DFT results

Q: What does r²SCAN+rVV10 give for ferroelectric t-PbZr$_{0.5}$Ti$_{0.5}$O$_{3}$(001) (P4mm) between (001)-oriented aluminum plates with no voltage across them (17 cation planes thick, ending in (Zr,Ti)O2, ordered alloy, fcc Al strained to fit the film, abrupt single-domain model, planes counted from the interface that the polarization points away from) (remark: not checked against measurements)?
A: The layer-resolved out-of-plane cation–anion polar shift (cation layer 1) is 0.47 Å, the layer-resolved out-of-plane cation–anion polar shift (cation layer 2) is 0.53 Å, the layer-resolved out-of-plane cation–anion polar shift (cation layer 3) is 0.40 Å, the layer-resolved out-of-plane cation–anion polar shift (cation layer 4) is 0.53 Å, the layer-resolved out-of-plane cation–anion polar shift (cation layer 5) is 0.39 Å and the layer-resolved out-of-plane cation–anion polar shift (cation layer 6) is 0.52 Å.